Simulation summary

When RbMnFeF6 [P4/nmm] is calculated with r2SCAN+U, the magnetic moment per atom is 0.00 μB/atom. When KNaFeO(PO4) [P21/m, monoclinic] is calculated with r2SCAN meta-GGA, the magnetic moment per atom is 0.00 μB/atom. We ran r2SCAN meta-GGA on Ca4Ni5Si10 [Immm] and found that its magnetic moment per atom is 0.00 μB/atom. We ran r2SCAN+rVV10 on Mn2FeCo3Si2 [P-4m2, tetragonal] and found that its magnetic moment per atom is 1.12 μB/atom. We ran r2SCAN meta-GGA on Th2IrSi3 [P6/mmm, hexagonal] and found that its magnetic moment per atom is 0.00 μB/atom. We ran r2SCAN+U on Rb2ScTiCl6 [P-3m1, trigonal] and found that its magnetic moment per atom is 0.00 μB/atom. We ran r2SCANh on double perovskite Na2TiTeO6 and found that its magnetic moment per atom is 0.00 μB/atom. When Na2Sr3V2F12 [C2/m, monoclinic] is calculated with r2SCAN+U, the magnetic moment per atom is 0.00 μB/atom. We ran DFT (PBE) on Ta3Co7B2 [R-3m, rhombohedral] and found that its magnetic moment per atom is 0.00 μB/atom. We ran r2SCAN meta-GGA on LiSrInAs2 [P3m1, trigonal] and found that its magnetic moment per atom is 0.00 μB/atom. When NaInSn [F-43m, cubic] is calculated with r2SCAN meta-GGA, the magnetic moment per atom is 0.00 μB/atom. When Cs2Li3InS4 [I-42d, tetragonal] is calculated with r2SCAN meta-GGA, the magnetic moment per atom is 0.00 μB/atom. When AgMnSeI [Cc, monoclinic] is calculated with r2SCAN meta-GGA, the magnetic moment per atom is 0.00 μB/atom. When tetragonal barium dicarbide is calculated with r2SCAN+rVV10, the magnetic moment per atom is 0.00 μB/atom. We ran r2SCAN meta-GGA on KIr4As2 [Cmmm] and found that its magnetic moment per atom is 0.00 μB/atom. When NaLiTa2S4 [P-3m1, trigonal] is calculated with r2SCAN meta-GGA, the magnetic moment per atom is 0.00 μB/atom. We ran r2SCAN+U+rVV10 on Na3Mn2AuO6 [C2/m] and found that its magnetic moment per atom is 0.00 μB/atom. We ran r2SCAN meta-GGA on Tl2HfS3 [P21/m, monoclinic] and found that its magnetic moment per atom is 0.00 μB/atom. We ran r2SCAN meta-GGA on MnCrOs2O5F3 [Pmn21, orthorhombic] and found that its magnetic moment per atom is 0.00 μB/atom. Experimentally, Co2TiSb (Fm-3m) has a saturation moment per atom of 0.405 μB (low temperature compared to Tc, SQUID magnetometry). We ran r2SCAN meta-GGA on Co2TiSb [Fm-3m, cubic] and found that its magnetic moment per atom is 0.75 μB/atom. When lead(II) metavanadate (PbV2O6) [Pnma, orthorhombic] is calculated with r2SCAN meta-GGA, the magnetic moment per atom is 0.00 μB/atom. We ran r2SCAN+rVV10 on diboron trioxide-II and found that its magnetic moment per atom is 0.00 μB/atom. When BaPdTeO5 [Imma, orthorhombic] is calculated with r2SCAN+rVV10, the magnetic moment per atom is 0.00 μB/atom. When ScTi6Cl14 [P1, triclinic] is calculated with r2SCAN+U+rVV10, the magnetic moment per atom is 0.00 μB/atom.